At the ωB97M-V//r2SCAN+rVV10 with a CCSD(T) cluster correction level, the etch step (*O)2Si(OH)2 + HF(g) + NH3(g) → (*O)SiF(OH)2 + *OH + NH3(g) (HF breaking the Si-O back bond, with NH3 as the proton's relay) on α-quartz SiO₂(0001) with 9.7 geminal OH groups per nm² (simulation cell with a 1.44 nm² cross-section parallel to the surface) (remark: not checked against measurements; a proton is already shared or passed in the adsorbed state) shows a coadsorption energy of the two molecules before reaction (negative = bound) of -1.07 eV. At the DFT-r2SCAN level, strontium incorporated on the zinc sublattice (Sr_Zn) in indium gallium zinc oxide (R3m, No. 160) (ordered structure, neutral charge state) shows a minimum principal value of the onsite force-constant tensor Φii of the strontium atom of 11.2 eV/Å², an intermediate principal on-site spring constant k_mid of strontium of 11.2 eV/Å² and an on-site spring constant k_max of strontium in the direction of greatest stiffness of 17.6 eV/Å².